DFT results

Crystal & Space group & System & Functional & Result \\
\hline
YMnSi & P4/nmm, tetragonal & - & GGA-PBEsol & magnetic moment 0.61 μB per atom \\
metatelluric acid & P2₁2₁2₁, orthorhombic & under biaxial strain of -1.5% in the (001) plane & rev-vdW-DF2 & volume 11.2 Å³ per atom \\